With r2SCAN+D3(BJ), we obtain for a two-dimensional structure of tetragonal BiOI (No. 129) (N = 3 layers) an average nearest-neighbour interatomic distance of 2.686 angstrom, a z_max − z_min of the atomic positions of 24.67 angstrom and an average interlayer distance d of 9.257 angstrom. Calculations on the (110) surface of half-Heusler SnNiHf (No. 216) (6.5 Å thick) with r2SCAN yield an average nearest-neighbour interatomic distance of 2.567 angstrom, a slab thickness d between the centres of the outermost atoms of 4.625 angstrom and a min. internuclear distance of 2.506 angstrom. Calculations on the (11-20) surface of InGaO3 (No. 161) (7.9 Å thick) with r2SCAN yield an average nearest-neighbour interatomic distance of 1.940 angstrom, a slab thickness d between the centres of the outermost atoms of 6.940 angstrom and a min. internuclear distance of 1.860 angstrom. With PBEsol, we obtain for a (110)-oriented film of AlNi (about 12 Å thick, with silicon in place of the outermost aluminum) an average nearest-neighbour interatomic distance of 2.432 angstrom, a z_max − z_min of the atomic positions of 9.994 angstrom and a dNN between a substituted site and the rest of the film of 2.387 angstrom. Calculations on a two-dimensional structure of TiZrTeSe3 with PBE yield an average nearest-neighbour interatomic distance of 2.634 angstrom, a z_max − z_min of the atomic positions of 3.377 angstrom, an a of 3.713 angstrom, a lattice parameter b of 6.467 angstrom, a mean bond length at the Se site for 3-fold coordination of 2.635 angstrom and a mean bond length at the Te site for 3-fold coordination of 2.860 angstrom. With PBE, we obtain for the (0001) surface of Ni9PtFe2 (No. 164) (6.2 Å thick) an average nearest-neighbour interatomic distance of 2.519 angstrom, a slab thickness d between the centres of the outermost atoms of 4.134 angstrom and a min. internuclear distance of 2.510 angstrom. With PBE, we obtain for a (10-10)-oriented film of FeSi (about 7 Å thick, with germanium in place of the outermost silicon) an average nearest-neighbour interatomic distance of 2.362 angstrom, a z_max − z_min of the atomic positions of 6.788 angstrom and a dNN between a substituted site and the rest of the film of 2.453 angstrom. Calculations on a two-dimensional structure of Fe6SSe5 (No. 6) (1 monolayer) with rev-vdW-DF2 (remark: doubtful) yield an average nearest-neighbour interatomic distance of 2.248 angstrom, a z_max − z_min of the atomic positions of 2.836 angstrom, an a of 3.630 angstrom and a lattice parameter b of 10.89 angstrom. With PBEsol, we obtain for the (001) surface of NbGe2 (I4/mmm) (17.0 Å film) an average nearest-neighbour interatomic distance of 2.687 angstrom, a slab thickness d between the centres of the outermost atoms of 15.07 angstrom and a min. internuclear distance of 2.617 angstrom. With r2SCAN, we obtain for the (010) surface of Zn2SiO4 (No. 55) (9.4 Å thick) an average nearest-neighbour interatomic distance of 1.826 angstrom, a slab thickness d between the centres of the outermost atoms of 7.686 angstrom and a min. internuclear distance of 1.737 angstrom. With PBEsol, we obtain for the (100) surface of MgHg2S2Se (No. 119) (6.3 Å thick) an average nearest-neighbour interatomic distance of 2.487 angstrom, a slab thickness d between the centres of the outermost atoms of 4.710 angstrom and a min. internuclear distance of 2.390 angstrom. With PBEsol, we obtain for the (11-20) surface of AlGaNAs (No. 156) (7.1 Å thick) an average nearest-neighbour interatomic distance of 2.003 angstrom, a slab thickness d between the centres of the outermost atoms of 6.643 angstrom and a min. internuclear distance of 1.811 angstrom.